Computed values

VAlMgS4 [Imma, orthorhombic] by DFT-r2SCAN -> first-neighbor distance r(Al–S) 2.41 Å, first-neighbor distance r(Mg–S) 2.41 Å, first-neighbor distance r(V–S) 2.45 Å